{"compound": "a free-standing (111) film of 4 cation layers cut from polar orthorhombic (Pca21) ZrO2", "system": "polar axis c, with 4 H2O taken up on each face and 1 × (H⁺ taken off on the positive face and H⁺ added on the negative face) per 46 Å² cell", "method": "r2SCAN+rVV10", "remark": "not checked against measurements", "polar displacement in the film's middle as a share of the bulk's (along the bulk's direction) [%]": 110, "polar displacement of the cations relative to the anions in the film's middle (in-plane magnitude) [Å]": 0.257, "polar displacement of the cations relative to the anions in the film's middle (toward the positive face) [Å]": 0.187}
{"compound": "a free-standing (100) film of 8 cation layers cut from anatase (I41/amd) TiO2", "system": "2×1 cell, with 7 HF taken up on each face per 72 Å² cell", "method": "one-shot HSE06 on r2SCAN+rVV10 orbitals and geometries", "remark": "not checked against measurements; some molecules are loosely bound and turn easily; sensitive to the arrangement of H; the k-mesh can miss a band edge", "ionisation energy (mean of both faces) [eV]": 9.17}
{"compound": "V(NEtMe)4 adsorbed on α-cristobalite SiO2(101) with 4.9 single silanols per nm²", "system": "intact molecule, surface coverage 0.61 nm^-2", "method": "r2SCAN+rVV10", "remark": "this method missed its lab check", "adsorption energy (negative if bound) [eV]": -1.08}
{"compound": "Ga2O3 in the amorphous state", "system": "Ga atom (neighbours O at 1.86, 1.88, 1.89 and 1.92 Å; nearest metal Ga at 2.99 Å; 3.99 Å from the defect) at an O vacancy holding one H (charge 0; as H on metal; the missing O was bonded to 3 Ga; nearest metals Ga at 1.2 Å, Ga at 1.8 Å, Ga at 2.5 Å, Ga at 3.1 Å and Ga at 3.2 Å)", "method": "r²SCAN", "remark": "not checked against measurements; a learned potential made the glass; this method's Ga and In couplings were 30 to 70% too small in two measured radicals; the isotropic part lacks core polarization; this form is never the stable one in HSE06", "isotropic ⁶⁹Ga hyperfine coupling [MHz]": 42.5, "principal ⁶⁹Ga hyperfine value (smallest in size) [MHz]": 40.2, "principal ⁶⁹Ga hyperfine value (middle in size) [MHz]": 41.1, "principal ⁶⁹Ga hyperfine value (largest in size) [MHz]": 46.1}
{"compound": "surface reaction SiCl2N(CH3)2* → SiClN(CH3)2* + Cl* on the Si-terminated PtSi(011) surface (axes b < a < c)", "method": "optB88-vdW//rev-vdW-DF2", "remark": "the same calculation in rev-vdW-DF2 missed its lab check", "activation barrier from the adsorbed reactant [eV]": 0.57}
{"compound": "surface decomposition of (CH3)3CNH2* to (CH3)3CNH* + H* on the Si termination of Mo5Si3(110)", "method": "optB88-vdW//rev-vdW-DF2", "remark": "the same calculation in rev-vdW-DF2 missed its lab check", "activation barrier from the adsorbed reactant [eV]": 0.79, "energy of the transition state relative to the gas-phase reactant [eV]": -0.32}
{"compound": "gas-phase dissociative ionization e⁻ + Ge(NHMe)(NEtMe) → Ge(NHMe) + NEtMe⁺ (rearranged) + 2 e⁻", "method": "B2GP-PLYP-D3(BJ)//ωB97X-D3(BJ)", "remark": "not checked against measurements", "thermochemical threshold energy at 0 K [eV]": 8.25}
{"compound": "non-crystalline InGaZnO4 formed by cooling at 270 kelvin per picosecond", "system": "O atom (bonded to 2 In, 1 Ga and 1 Zn; 3.61 Å from the defect) at interstitial H (charge -1; as a hydroxyl; nearest metals Ga at 2.4 Å, In at 2.5 Å, Zn at 2.6 Å, In at 2.7 Å and Zn at 2.7 Å)", "method": "HSE06 on r2SCAN geometries", "remark": "such values missed their lab check; a learned potential made the glass; it may ionize in a larger cell; metals trap two of the electrons, and in HSE06 such forms are almost never as stable as charge +1; includes a lasting rearrangement of the glass", "quadrupole coupling C_Q of ¹⁷O [MHz]": -1.37}